DFT results

compound; system; functional; remark; result
amorphous Si3N4 with surface densities of 4.3 NH2 and 4.3 NH per nm²; "reaction [C2H3O2]* + Hf(MeCp)2Me(OMe) → Me* + [C2H3O2]Hf(MeCp)2(OMe) (Hf(MeCp)2Me(OMe) = methoxo(methyl)bis(methylcyclopentadienyl)hafnium) at a full inhibitor layer of acetic acid (bound by AcOH + NH2* → C2H3O2* + NH3; 4.3 per nm²), less one molecule per cell,, lateral cell area: 1.16 nm²"; r²SCAN+rVV10; "an unconfirmed saddle; one patch of a glass that a learned potential made; the slab has a lower form"; "Bader partial charge on the reacting Si atom in the transition-state structure 3.07 e; Bader partial charge on the reacting O atom in the transition-state structure -1.41 e; Bader partial charge on the reacting Hf atom in the transition-state structure 2.35 e; Bader partial charge on the reacting C atom in the transition-state structure -0.59 e"
F-terminated α-cristobalite SiO2(101) (4.9 F nm⁻²); "etch step (*O)SiF3 + HF(g) + H2O(g) → *OH + H2O(g) + SiF4(g) (HF breaking the last Si-O back bond, with H2O as the proton's relay; once the site has reacted with 2 HF), periodic slab with a lateral area of 1.63 nm²"; r²SCAN+rVV10; "the saddle covers only a later part of the step; charges from the smooth valence density"; "q_Bader(reacting Si) at the TS 3.30 e; q_Bader(reacting F) at the TS -0.84 e"
otherwise H-covered 4H-SiC(000-1); reaction SiH2Cl2(g) → SiHCl2* + H* (dissociative adsorption) at two neighbouring top atoms (bare C and bare C), 0.98 nm² cell; r²SCAN+rVV10; -; "q_Bader of the reacting Si atom at the TS 2.70 e; q_Bader of the reacting H atom at the TS -0.47 e"
clean C54-TiSi2(001); reaction MoO2Cl2 → MoOCl* + O* + Cl* (in which further bonds part too), lateral cell area: 1.57 nm²; r²SCAN+rVV10; "other bonds change too; the slab has a lower form"; "Bader partial charge on the reacting Si atom in the transition-state structure 0.41 e; Bader partial charge on the reacting Mo atom in the transition-state structure 0.93 e; Bader partial charge on the reacting O atom in the transition-state structure -1.43 e"